PtSnSb2 (Immm, #71) by r2SCAN+rVV10 => magnetization M 0.00 Bohr magnetons per atom
BiAsO3 (P21, #4) by DD-RSH-CAM with spin-orbit coupling => calculated difference between the lowest direct and fundamental band gaps (E_dir − Eg) in DD-RSH-CAM 0.05 eV
SmS2 (C2/m) by DFT-r2SCAN => V/N 24.3 Å³ per atom
Ta8WOsSb2 (P-4m2, #115) by r2SCAN+rVV10 => V/N 17.5 Å³ per atom
Ge7Si (P-43m, #215) by r2SCANh => V/N 22.2 Å³ per atom
RbIrNbO6 (Cm, #8), (010) surface plane by DFT-r2SCAN => surface formation energy 0.93 J m⁻²
GaAlB2O6 (C2/c, #15) by DFT-r2SCAN => bulk elastic modulus 255 GPa
Ca3HgTi4O12 (P21/m) by r2SCANh => magnetization M 0.00 Bohr magnetons per atom
hexagonal ZrO, temperature: 300 by Boltzmann equation in PET-MAD, on a structure that the potential relaxed and DFT didn't (remark: without scattering by electrons; metallic, and in good metals electrons carry most of the heat; the lattice part leaves out scattering by electrons, so may be too high) => average lattice thermal conductivity at room temperature from the Boltzmann transport equation with a machine-learned potential 31.90 W/m-K, MLIP-BTE lattice thermal conductivity κL in the best-conducting direction at room temperature 34.28 W/m-K, LTC in the most thermally resistive direction at room temperature from the phonon Boltzmann equation with MLIP force constants 30.71 W/m-K, κL,max/κL,min at room temperature (MLIP, BTE) 1.12, directionally averaged lattice thermal conductivity κL of the isotopically pure crystal at room temperature from the phonon BTE with an ML potential 35.10 W/m-K, BTE-calculated a-axis lattice thermal conductivity κL at room temperature using a machine learning potential (MLP) 30.71 W/m-K
Mg5Bi2Sb8 (I4122), temperature: 300 by r2SCAN+rVV10 => maximum directional lattice thermal conductivity at room temperature from the Boltzmann transport equation with r2SCAN 1.80 W/m-K, isotropic average of the lattice thermal conductivity tensor at room temperature without isotopic disorder (phonon Boltzmann equation, r2SCAN meta-GGA) 1.65 W/m-K, four-phonon contribution to the total scattering rate of heat-carrying phonons at room temperature (BTE, r2SCAN) 9.5 %, phonon mean free path at which the normalized cumulative κL reaches 0.5 (BTE with r2SCAN, T = 300 K) 58.8 nm, lattice thermal conductivity κa at room temperature from r2SCAN BTE calculations 1.55 W/m-K, b-axis κl at room temperature obtained by solving the BTE with the r²SCAN functional 1.55 W/m-K
Cs3Bi2V3O12 (C2/c, #15), (010) surface plane by DFT-r2SCAN => ionization potential (IP) 5.18 eV
InGe3Te (P63mc) by DFT-HSE06 => hole Fermi surface complexity factor (HSE06) 3.3, HSE06 hole effective mass along the lightest direction 0.09 m_0, maximum effective mass of holes over all directions with the HSE06 hybrid functional 0.98 m_0, smallest HSE06 direct gap between the top two valence bands near the band edge 0.18 eV, assured p-type complexity factor at the HSE06 level 3.3, assured hole DOS mass mdh calculated with the HSE06 hybrid functional 0.51 m_0
PmPd2Tl (Fm-3m, #225) by DFT-r2SCAN (remark: 4f moments left out) => magnetization M 0.00 Bohr magnetons per atom
Rb2MgSnTe4 (I-42m, #121) by r2SCAN+rVV10 => shear elastic modulus 13 GPa, modulus of elasticity in tension 31 GPa
Al2SbAs (P-4m2) by r2SCAN+rVV10 => formation energy per atom -0.39 eV atom⁻¹
MoO(OH) (Pmn21, #31) by r2SCAN+U => calculated minimum direct band gap 3.65 eV, bandgap calculated with spin–orbit coupling (SOC) 3.30 eV
SnGeO4 (I41md), temperature: 300 by DFT-HSE06 => component of the lattice thermal conductivity tensor along c at room temperature (DFT-HSE06, BTE) 24.75 W/m-K
Ba2PI (R3m) by r2SCAN+rVV10 => magnetization M 0.00 Bohr magnetons per atom
MgNi3O4 (I4/mmm, #139) by r2SCAN+U => V/N 9.2 Å³ per atom
Sc4MgP4S (I4/mmm, #139), gap: HSE06, wavelength: 300, period: 82, width: 25, height: 123 by Meep, on r2SCAN => extinction ratio of the wire-grid polarizer at 300 nm 23.4 dB, WGP transmittance T at λ = 300 nm 65 %
β-GaSe by TASK => calculated direct–fundamental bandgap difference (TASK) 0.02 eV
NaCoGe2O6 (Cm, #8), temperature: 300 by Boltzmann equation in r2SCAN => κl,avg (300 K, phonon BTE, r2SCAN) 11.29 W/m-K, r2SCAN average phonon linewidth-to-frequency ratio at room temperature 1.5 %, relative coherence contribution to the lattice thermal conductivity at room temperature (BTE, r2SCAN) 3.56 %
LiMgAlO3 (Imm2, #44), temperature: 300, grain: 20 by DFT-HSE06 => component of the lattice thermal conductivity tensor along c at room temperature (DFT-HSE06, BTE) 15.87 W/m-K
NdZn2Ge2 (I4/mmm, #139) by linear response in r2SCAN => λep 0.84